DFT results

* bare Ru(0001), reaction [C4H9S]* + AlMe2(OiPr) → Me* + [C4H9S]AlMe(OiPr)* (AlMe2(OiPr) = isopropoxodimethylaluminium) at a full inhibitor layer of butanethiol (bound by BuSH → C4H9S* + ½ H2; 5.7 per nm²), less one molecule per cell,, 1.57 nm² cell: optB88-vdW//r2SCAN+rVV10 (remark: not checked against measurements; the top may be a constrained point on the way into the layer) ΔE‡ relative to the separated reactants -0.44 eV
* normal-density SiO<sub>2</sub> continuous random network generated by bond switching, reaction Si-O + NH3 → Si-NH2 + H-O of one molecule with one Si-O bond, at one 1.63 Å bond picked for a low transition state, with the attacked Si bonded to 4 O, and the leaving O to 2 Si at an angle of 131° to the bond: PBE0-D3(BJ) on r2SCAN+rVV10 geometries (remark: barely checked against measurements; the glass is a bond-switching model; probably about 0.2 eV too low, to judge by coupled cluster on molecules) E<sub>TS</sub> (vs. free gas + empty glass) 0.52 eV, barrier to reaction from the molecule's energetically most favourable state beside the bond 1.05 eV
* amorphous Si<sub>3</sub>N<sub>4</sub> with 4.3×10¹⁴ cm⁻² NH<sub>2</sub> and 4.3×10¹⁴ cm⁻² NH, reaction N-H* + HfCl4 → N-HfCl3* + HCl at a full inhibitor layer of acetic acid (bound by AcOH + NH2* → C2H3O2* + NH3; 4.3 per nm²), 1.16 nm² cell: rev-vdW-DF2//r2SCAN+rVV10 (remark: not checked against measurements; its edge-sharing tetrahedra may be unusually reactive; one patch of a glass that a learned potential made; the slab has a lower form) ΔE‡ relative to the separated reactants 0.57 eV, activation energy from the adsorbed state 2.08 eV, shift of the transition-state energy by the inhibitor, inhibited less uninhibited surface, each at its best site 1.64 eV, ΔE<sub>rxn</sub> (separated reactants → adsorbed products) 0.54 eV, net reaction energy with reactants and products at infinite separation 0.52 eV